First-principles data

When LaAsTe(101) deposited on SrSe(100) is calculated with r²SCAN+rVV10 with HSE06 band edges, the valence band lineup (LaAsTe measured from SrSe) is 1.25 eV and the conduction band lineup (LaAsTe measured from SrSe) is -1.23 eV.
When Im-3m Ta(110) on P-3m1 CaZn2As2(0001) is calculated with r²SCAN+rVV10 with HSE06 band edges (remark: this method failed a lab check: a barrier's change between two metals on one substrate), the n-type Schottky barrier is 0.522 eV and the p-type Schottky barrier is 0.692 eV.
When P-3m1 MgBr2(0001) on Cmcm Ta3N5(001) is calculated with r²SCAN+rVV10 with HSE06 band edges, the valence band lineup (MgBr₂ measured from Ta₃N₅) is -3.18 eV and the conduction band lineup (MgBr₂ measured from Ta₃N₅) is 0.0430 eV.
We ran r²SCAN+rVV10 on a film of Pt(111) on Ge₂Sb₂Te₅(0001) and found that its closest atomic contact across the interface is 2.54 Å and its interface dipole is 1.33 eV.
When a film of GaP(110) on ScNiBi(110) is calculated with r²SCAN+rVV10, the W_sep is 1.42 J m⁻², the closest atomic contact across the interface is 2.24 Å and the interface dipole is 0.775 eV.
When a film of orthorhombic BaTiO₃(100) on CaS(100) is calculated with r²SCAN+rVV10, the W_sep is 1.78 J m⁻², the closest atomic contact across the interface is 2.43 Å and the interface dipole is 0.354 eV.
We ran r²SCAN+rVV10 with HSE06 band edges on Sr₂TiO₄(001) deposited on Cu₃VSe₄(100) and found that its valence band lineup (Sr₂TiO₄ measured from Cu₃VSe₄) is -0.882 eV and its conduction band lineup (Sr₂TiO₄ measured from Cu₃VSe₄) is 0.955 eV.
When I-42d ZnSiAs2(100) on C2/m Al2O3(100) is calculated with r²SCAN+rVV10 with HSE06 band edges, the valence band lineup (ZnSiAs₂ measured from Al₂O₃) is 2.25 eV and the conduction band lineup (ZnSiAs₂ measured from Al₂O₃) is -2.70 eV.